{"compound": "CTe2", "space_group": "Cmce", "system": "at 0.5 GPa", "method": "LDA", "D(E) averaged from about 0.2 eV below to about 0.2 eV above E_F [states/eV per atom]": 0.155}